Calculated properties

According to LAK on r2SCAN geometries, a Ga atom (bonded to 4 O; 3.39 Å from the defect) at interstitial H (charge -1; as H on metal; nearest metals Ga at 1.6 Å, Zn at 2.4 Å, Zn at 2.4 Å, Zn at 2.8 Å and In at 3.0 Å) in low-density amorphous InGaZnO4 (5.24 g/cm³) (remark: such values missed their lab check; a learned potential made the glass; usually not the lowest form at this charge) has a ⁷¹Ga QCC (C_Q) of 8.8 MHz.